Simulation summary

formula  space group  system  method  remark  result
Te4TiW  P-6m2  fixed NbWTe4 cell  rev-vdW-DF2  -  electronic DOS in a window of about ±0.2 eV centered on the Fermi energy 0.341 states/eV per atom
CCr2O  R-3m  -  DFT-LDA  not the ground state  electronic DOS in a window of about ±0.2 eV centered on the Fermi energy 1.170 states/eV per atom; mean Fermi velocity ⟨vF⟩ 2.042 10⁵ m/s; electron spin polarization in an energy window around EF 36.94 %; largest local magnetic moment (spin contribution) 0.704 μ_B
ZrTiSi2  Pmmm  at 8 GPa  r2SCAN+rVV10  -  electronic DOS in a window of about ±0.2 eV centered on the Fermi energy 0.434 states/eV per atom; mean Fermi velocity ⟨vF⟩ 5.583 10⁵ m/s
FeNiSb  F-43m  -  DFT (PBEsol)  not the ground state  electronic DOS in a window of about ±0.2 eV centered on the Fermi energy 1.869 states/eV per atom; mean Fermi velocity ⟨vF⟩ 1.691 10⁵ m/s; electron spin polarization in an energy window around EF -78.96 %; modulus of rigidity (Hill average) 27.86 GPa; modulus of elasticity (Hill average) 77.95 GPa; C11 155.3 GPa
VMoGeSi3  Amm2  -  WC  -  electronic DOS in a window of about ±0.2 eV centered on the Fermi energy 0.363 states/eV per atom
Cr2MoN4W  Pmm2  -0.75% equibiaxial strain in (001)  DFT (PBEsol)  -  electronic DOS in a window of about ±0.2 eV centered on the Fermi energy 0.645 states/eV per atom; electron spin polarization in an energy window around EF 11.79 %; largest local magnetic moment (spin contribution) 0.804 μ_B; strain-induced change in total energy 2.696 meV/atom; ⟨σ∥⟩ (tension positive) -6.187 GPa
FeMn  P4/nmm  -1.5% equibiaxial strain in (001)  DFT-LDA  -  electronic DOS in a window of about ±0.2 eV centered on the Fermi energy 1.448 states/eV per atom; mean Fermi velocity ⟨vF⟩ 2.154 10⁵ m/s; electron spin polarization in an energy window around EF 34.18 %; largest local magnetic moment (spin contribution) 2.014 μ_B
ordered NiSi0.25Ge0.75  Pm  +1.2% shear deformation between [001] and [100]  WC  -  electronic DOS in a window of about ±0.2 eV centered on the Fermi energy 0.284 states/eV per atom
C2ScTi  R-3m  +2% [0001] uniaxial strain  r2SCAN meta-GGA  -  electronic DOS in a window of about ±0.2 eV centered on the Fermi energy 0.413 states/eV per atom; mean Fermi velocity ⟨vF⟩ 5.959 10⁵ m/s
GeTi  P4/nmm  -  revPBE  -  electronic DOS in a window of about ±0.2 eV centered on the Fermi energy 0.651 states/eV per atom
C2CrMo  P63/mmc  -2% equibiaxial strain in (0001)  DFT (PBEsol)  doubtful: the average over energy may be far from the value at the Fermi level itself, and can even change the other way  electronic DOS in a window of about ±0.2 eV centered on the Fermi energy 0.307 states/eV per atom
PtNiGeSi  Pm  at 7.5 GPa  DFT (PBEsol)  -  electronic DOS in a window of about ±0.2 eV centered on the Fermi energy 0.252 states/eV per atom